tetragonal Ba<sub>4</sub>As<sub>2</sub>O (I4mm) | DFT-PBEsol | elastic constant C33 68.05 GPa | elastic constant C44 12.51 GPa | Poisson's ratio (Hill average) 0.310 | longitudinal speed of sound in a polycrystal 3.455 km/s | transverse speed of sound in a polycrystal 1.813 km/s | elastic Debye temperature 190.7 K
InGaTe2 (I222) | DFT-PBEsol | calculated band gap 0.00 eV
monoclinic TaNb<sub>3</sub>As<sub>2</sub>P<sub>2</sub> (C2), +4.5% isotropic strain within the (001) plane | DFT-r2SCAN | density of states within about 0.2 eV of the Fermi level 0.178 states/eV per atom | energy relative to the unstrained cell 76.66 meV/atom | mean in-plane stress, positive in tension 15.00 GPa
orthorhombic Cd<sub>2</sub>FeHgTe<sub>4</sub> (Pmm2) | DFT-HSE06 | volume 33.9 Å³/atom
orthorhombic Y<sub>6</sub>AsS<sub>4</sub> (Cmcm) | DFT-PBEsol | volume 21.7 Å³/atom
monoclinic CoRu<sub>5</sub>Sn<sub>6</sub> (C2/m) | CHGNet 0.3.0 (machine-learned potential) | volume 19.5 Å³/atom
orthorhombic WCo<sub>5</sub> (Cmmm) | MACE-MPA-0 (machine-learned potential) | volume 11.4 Å³/atom
triclinic H<sub>2</sub>InCl<sub>5</sub> (P1) | r²SCAN+D3(BJ) | volume 23.7 Å³/atom
CdTe (P42/mnm) | BLYP | electron effective mass 0.07 m_e [lab value: CdTe (zincblende, F-43m): electron mass = 0.11 m_e (300 K)]
Sn2Ge3S5 (Immm) | DFT-PBEsol | formation energy -0.33 eV/atom
Sr2Sc2O5 (C2/m) | DFT-PBEsol | formation energy -3.24 eV/atom
orthorhombic CrPdNi<sub>2</sub> (F222) | DFT-PBEsol | volume 11.8 Å³/atom